DFT results

The (001) surface of CuZrF6 in C2/m (4.1 Å film) was studied in r2SCAN, where its E_vac − E_VBM equals 9.68 eV. A (11-20) slab of Ga2In3As2Sb3 in No. 160 (6.6-Å-thick slab) was studied in HSE06, where its E_vac − E_VBM equals 5.07 eV. The (10-10) surface of Cd6Se5Te in P31m (6.5 Å film) was studied in PBEsol, where its E_vac − E_VBM equals 5.73 eV. Within HSE06, the (110) surface of K3BAs2 in C2/c (6.3 Å film) is found to have an E_vac − E_VBM of 3.29 eV. Within rVV10, a 2D slab of ordered HfS1.5Se0.5 in No. 11 (number of layers: 1) is found to have an E_vac − E_VBM of 6.15 eV. A (010) slab of W2SrO6 in No. 12 (4.4-Å-thick slab) was studied in r2SCAN, where its E_vac − E_VBM equals 6.57 eV. Within PBEsol, a (100) slab of ordered CdS0.2Se0.8 in No. 71 (7.9-Å-thick slab) is found to have an E_vac − E_VBM of 5.06 eV. A (11-20) slab of ordered Cs0.25Rb0.75Au in No. 166 (11.5-Å-thick slab) was studied in AM05, where its E_vac − E_VBM equals 3.17 eV. A (11-20) slab of Zn3HgS3Te in No. 156 (4.0-Å-thick slab) was studied in HSE06, where its E_vac − E_VBM equals 6.54 eV. A (010) slab of InNa5O4 in No. 59 (11.4-Å-thick slab) was studied in PBEsol, where its E_vac − E_VBM equals 3.68 eV. Within r2SCAN, a (11-20) slab of VNb3N4 in No. 156 (6.2-Å-thick slab) is found to have an E_vac − E_VBM of 4.02 eV. Within PBEsol, a (101) slab of tetragonal sodium alanate (9.0-Å-thick slab) is found to have an E_vac − E_VBM of 5.39 eV. The (110) surface of cubic Rb3Bi in Fm-3m (12.6 Å film) was studied in AM05, where its E_vac − E_VBM equals 1.51 eV. Within rev-vdW-DF2, a (001) thin film of GaBr2 (gallium dibromide) (t ≈ 10 Å, outermost Br atoms replaced with I) is found to have an E_vac − E_VBM of 6.43 eV. Within HSE06, a (010) slab of Sr2GeNAs in No. 11 (7.9-Å-thick slab) is found to have an E_vac − E_VBM of 3.09 eV. A (11-20) slab of CoAgK2H6 in No. 164 (8.4-Å-thick slab) was studied in HSE06, where its E_vac − E_VBM equals 4.88 eV. Within HLE16, a 2D slab of MnPbBr4 in No. 10 (thickness of 2 layers) is found to have an E_vac − E_VBM of 8.52 eV. A (001) slab of ScLiSi2O6 clinopyroxene in No. 15 (5.0-Å-thick slab) was studied in HISS, where its E_vac − E_VBM equals 7.93 eV. A 2D slab of GaInSTe in No. 160 (thickness of 2 layers) was studied in r2SCAN+D3(BJ) (remark: doubtful), where its E_vac − E_VBM equals 6.19 eV. Within HSE06, the (010) surface of TlHClBr in Cm (10.0 Å film) is found to have an E_vac − E_VBM of 6.65 eV. Within r2SCAN, a (001) slab of ScNaGe2O6 in No. 15 (5.3-Å-thick slab) is found to have an E_vac − E_VBM of 6.34 eV. A (110) slab of Ge5Si in No. 12 (7.6-Å-thick slab passivated with hydrogen) was studied in r2SCAN, where its E_vac − E_VBM equals 4.97 eV. A (110) slab of SnZrTe4 in No. 74 (8.4-Å-thick slab) was studied in r2SCAN+SOC, where its E_vac − E_VBM equals 5.47 eV. A 2D slab of HfP2O6F2 in No. 164 (thickness of 2 layers) was studied in HISS+SOC, where its E_vac − E_VBM equals 10.00 eV. A (010) slab of Zn4MgSe4Te in No. 44 (4.1-Å-thick slab) was studied in HSE12, where its E_vac − E_VBM equals 6.21 eV. Within HSE06, the (001) surface of SrGeN2 in P21/c (5.2 Å film) is found to have an E_vac − E_VBM of 3.86 eV. A (010) slab of GeS2 (germanium disulfide) in No. 43 (15.0-Å-thick slab) was studied in optB88-vdW, where its E_vac − E_VBM equals 6.37 eV. A (11-20) slab of GdKTe2 in No. 166 (8.9-Å-thick slab) was studied in HSE12, where its E_vac − E_VBM equals 5.10 eV. A sheet of In2SeS in P63mc (4 layers) was studied in MS-B86bl, where its E_vac − E_VBM equals 5.54 eV. Within PBEsol, a (11-20) slab of Zn5SSe3Te in No. 160 (4.0-Å-thick slab) is found to have an E_vac − E_VBM of 5.75 eV. A (100) slab of Sn2BeMgAs4 in No. 82 (8.7-Å-thick slab) was studied in r2SCAN, where its E_vac − E_VBM equals 4.69 eV. Within r2SCAN-L, the (001) surface of Ra2GeO4 in I4/mmm (13.3 Å film) is found to have an E_vac − E_VBM of 2.59 eV.